- SnBa (space group P6<sub>3</sub>/mmc): mBEEF energy of formation -0.59 eV/atom
- Sn3Si2C3 (space group Fmm2): DFT-r2SCAN (remark: doubtful: it relaxed to a cell whose proportions differ from the given one's by over 8%) energy of formation 0.62 eV/atom
- MgIn2SnN4 (space group I-42m): RPA@r2SCAN energy of formation -0.24 eV/atom
- BiNa<sub>3</sub>Se<sub>4</sub> (space group Cmmm): PET-OMAD-S (machine-learned potential) energy of formation -0.60 eV/atom
- Co<sub>2</sub>W<sub>2</sub>NbTa<sub>3</sub> (space group Pmm2): MACE-MPA-0 (machine-learned potential) energy of formation -0.09 eV/atom
- Zn<sub>2</sub>Cd<sub>4</sub>S<sub>3</sub>Se<sub>3</sub> (space group C2/m): SevenNet-l3i5 (machine-learned potential) energy of formation -0.47 eV/atom
- tiemannite (mercury selenide): MACE-MPA-0+D3(BJ) (machine-learned potential) energy of formation -0.19 eV/atom; vs experimental value: formation enthalpy = -10.4 kcal/mol, or -0.225 eV/atom (298 K)
- NiFeCaSi<sub>2</sub> (space group F222): OFR2 (remark: doubtful: it includes the strain energy of another functional's geometry) energy of formation -0.56 eV/atom
- Ti2TaAl (space group P4/mmm): DFT (LDA) energy of formation -0.23 eV/atom
- PbSi4O9 (space group C2): optB88-vdW (remark: doubtful: it includes the strain energy of another functional's geometry) energy of formation -2.73 eV/atom
- C7Br9N (space group Fdd2): DFT (LDA) (remark: doubtful: it includes the strain energy of another functional's geometry) energy of formation 0.04 eV/atom
- Rb2LiPF6 (space group Fm-3m, no. 225): DFT-r2SCAN energy of formation -2.62 eV/atom